First-principles data

At the r²SCAN level, a Zn atom (neighbours O at 1.95, 1.96 and 1.97 Å; nearest metal Zn at 2.79 Å; 2.14 Å from the defect) at an O vacancy holding one H (charge 0; as H on metal; the missing O was bonded to 1 In and 2 Zn; nearest metals Zn at 1.8 Å, In at 1.9 Å, Zn at 2.1 Å, Zn at 2.5 Å and Zn at 3.2 Å) in amorphous InGaZnO4 of low density (5.24 g/cm³) (remark: not checked against measurements; a learned potential made the glass; the isotropic part lacks core polarization; this form is never the stable one in HSE06) shows an isotropic ⁶⁷Zn hyperfine coupling of 32.8 MHz, a principal ⁶⁷Zn hyperfine value (smallest in size) of 27.1 MHz, a principal ⁶⁷Zn hyperfine value (middle in size) of 29.9 MHz and a principal ⁶⁷Zn hyperfine value (largest in size) of 41.5 MHz.

According to HSE06 on r²SCAN geometries, a Zn atom (neighbours O at 1.84, 1.91 and 2.01 Å; nearest metal Zn at 2.90 Å; 1.96 Å from the defect) at an O vacancy (charge +1; the missing O was bonded to 2 In and 2 Zn; nearest metals Zn at 2.0 Å, In at 2.1 Å, In at 2.3 Å, Zn at 2.4 Å and In at 3.2 Å) in amorphous In-Ga-Zn oxide (In:Ga:Zn = 1:1:2) (remark: not checked against measurements; a learned potential made the glass; the isotropic part lacks core polarization; this form is never the stable one in HSE06) has an isotropic ⁶⁷Zn hyperfine coupling of 27.3 MHz, a principal ⁶⁷Zn hyperfine value (smallest in size) of 20.3 MHz, a principal ⁶⁷Zn hyperfine value (middle in size) of 24.6 MHz and a principal ⁶⁷Zn hyperfine value (largest in size) of 37.1 MHz.

At the LAK on r²SCAN geometries level, a Zn atom (neighbours O at 1.88, 1.93 and 2.00 Å; nearest metal Zn at 2.63 Å; 1.56 Å from the defect) at an O vacancy holding one H (charge 0; as H on metal; the missing O was bonded to 1 Ga and 3 Zn; nearest metals Zn at 1.6 Å, Zn at 1.7 Å, Zn at 1.8 Å, Zn at 3.5 Å and Zn at 3.5 Å) in amorphous In-Ga-Zn-O (In:Ga:Zn = 1:3:6) (remark: not checked against measurements; a learned potential made the glass; the isotropic part lacks core polarization; this form is never the stable one in HSE06) shows an isotropic ⁶⁷Zn hyperfine coupling of 44.9 MHz, a principal ⁶⁷Zn hyperfine value (smallest in size) of 31.8 MHz, a principal ⁶⁷Zn hyperfine value (middle in size) of 40.6 MHz and a principal ⁶⁷Zn hyperfine value (largest in size) of 62.2 MHz.

According to r²SCAN, a Zn atom (neighbours O at 1.93, 1.94, 1.94 and 2.13 Å; nearest metal Zn at 2.87 Å; 7.24 Å from the defect) at an O vacancy holding one H (charge 0; as H on metal; the missing O was bonded to 1 Ga and 2 Zn; nearest metals Zn at 1.8 Å, Zn at 2.1 Å, Zn at 2.7 Å, Zn at 2.8 Å and Ga at 2.8 Å) in amorphous Ga-Zn oxide (Ga:Zn = 1:5) (remark: not checked against measurements; a learned potential made the glass; the structure isn't a minimum in HSE06; the isotropic part lacks core polarization; this form is never the stable one in HSE06) has an isotropic ⁶⁷Zn hyperfine coupling of 6.8 MHz, a principal ⁶⁷Zn hyperfine value (smallest in size) of 5.8 MHz, a principal ⁶⁷Zn hyperfine value (middle in size) of 6.1 MHz and a principal ⁶⁷Zn hyperfine value (largest in size) of 8.4 MHz.

According to r²SCAN, a Zn atom (neighbours O at 1.90, 1.91, 2.04 and 2.06 Å; nearest metal Zn at 2.65 Å; 3.97 Å from the defect) at an O vacancy holding one H (charge 0; as H on metal; the missing O was bonded to 2 Ga and 2 Zn; nearest metals Ga at 1.8 Å, Zn at 2.6 Å, Zn at 2.8 Å, Zn at 3.3 Å and Ga at 3.4 Å) in amorphous Ga-Zn oxide (Ga:Zn = 1:2) (remark: not checked against measurements; a learned potential made the glass; the isotropic part lacks core polarization; this form is never the stable one in HSE06) has an isotropic ⁶⁷Zn hyperfine coupling of 6.6 MHz, a principal ⁶⁷Zn hyperfine value (smallest in size) of 5.8 MHz, a principal ⁶⁷Zn hyperfine value (middle in size) of 6.1 MHz and a principal ⁶⁷Zn hyperfine value (largest in size) of 7.9 MHz.